detailed balance with unit sticking on rev-vdW-DF2 run on HCl(ads) on RuAl(100) with Al termination (remark: this method missed its lab check on binding energies) finished: log10 k_des(200 °C) in s⁻¹ = 11.2, log10 k_des(300 °C) in s⁻¹ = 11.7, log10 k_des(400 °C) in s⁻¹ = 12.0
r2SCAN with semicore states run on amorphous InGaZnO4 of low density (4.75 g/cm³), O atom (bonded to 1 In and 2 Zn at 1.86 to 2.00 Å), defect-free, quenched sample 6 (remark: such values missed their lab check; a learned potential made the glass) finished: nuclear quadrupole coupling constant C_Q of ¹⁷O = 4.71 MHz
r2SCAN-D4/SMD//B3LYP-D4 run on aqueous cleavage of the Si-Si bond of SiH2-SiH2 in the ring SiH2(SiH2)3 (a cluster model of amorphous silicon) by HF, 3 further explicit waters, etchant at 1 mol/L, associative path (remark: this method missed its lab check) finished: ΔG(separated reactants → reactant complex) at 25 °C = 31.5 kJ mol⁻¹, ΔG_TS1 vs. isolated reactants (Si–F bond making plus 2 H transfers, T = 25 °C) = 66.6 kJ mol⁻¹, Gibbs free energy of the first intermediate (adduct) relative to the separated reactants at 25 °C = 63.3 kJ mol⁻¹, ΔG‡ of TS2 (Si–Si scission, 25 °C) measured from the separated reactants = 68.1 kJ mol⁻¹, relative free energy of the bond-cleaved second intermediate bearing a new group on its center (25 °C, sum of isolated reactants set to zero) = 53.7 kJ mol⁻¹, G_rel of the 3rd TS (2 H transfers, T = 25 °C, separated reactants as reference) = 55.0 kJ mol⁻¹
optB88-vdW//r2SCAN+rVV10 run on clean tungsten (110) surface, reaction [C2H6N]* + AlMe2(OiPr) → Me* + [C2H6N]AlMe(OiPr) (AlMe2(OiPr) = isopropoxodimethylaluminium) at a full inhibitor layer of bis(dimethylamino)dimethylsilane (bound by SiMe2(NMe2)2 → SiC4H12N* + C2H6N*; 1.3 per nm²), 1.48 nm² cell (remark: not checked against measurements; the top may be a constrained point on the way into the layer) finished: ETS relative to the separated reactants = 0.60 eV